Computed values

## LaYSe4 (C2/m, no. 12)
r²SCAN results
Debye temperature from elastic constants: 215.4 K

## MgCd2Zn2S5 (R3m, no. 160)
PBEsol results
Debye temperature from elastic constants: 275.8 K

## YScCu (I4mm, no. 107)
HSE06 results
Debye temperature from elastic constants: 322.0 K

## LiK2BiCl6 (R3, no. 146)
PBEsol results
Debye temperature from elastic constants: 161.9 K

## NaCa2InCl6 (R3)
PBEsol results
Debye temperature from elastic constants: 206.9 K

## BaCuZnAl (R3m, no. 160)
PBEsol results
Debye temperature from elastic constants: 246.3 K

## BiGaO2S (P4mm, no. 99)
BEEF-vdW results
Debye temperature from elastic constants: 310.2 K

## Mg3CdGe8 (R-3m)
MACE-MPA-0 (machine-learned potential) results
Debye temperature from elastic constants: 219.7 K

## TiNbMoZn (P4mm)
PBEsol results
Debye temperature from elastic constants: 350.5 K

## CsNa2I3 (P-3m1, no. 164)
LDA results
Debye temperature from elastic constants: 143.8 K

## Na2BaS2 (P-3m1)
PBEsol results
Debye temperature from elastic constants: 291.8 K

## CrZnAl2 (I-4m2, no. 119)
PBEsol results
Debye temperature from elastic constants: 571.6 K